{"formula": "amorphous HfO2 with 6.7×10¹⁴ OH/cm²", "case": "reaction MoO2Cl2 → MoO2Cl* + Cl* at a full inhibitor layer of 3-hexyne (bound by hexyne + H* → C6H11*; 2.5 per nm²), less one molecule per cell,, cell footprint 1.19 nm², gas pressure set to 10 Pa", "xc": "transition-state theory on r2SCAN+rVV10", "remark": "not checked against measurements; from a constrained structure, not a true saddle; in the adsorbed product the ligand only bridges to the surface; no saddle was found; one patch of a glass that a learned potential made; the product can fall back, so it assumes a further step that takes 1 s; with estimated vibrations", "log10 of the net rate per site in s⁻¹ at 250 °C, ignoring competing reactions": 1.3, "log10 of the net rate per site in s⁻¹ at 400 °C, ignoring competing reactions": -2.1, "log10 of the net rate per site in s⁻¹ at 550 °C, ignoring competing reactions": -4.2}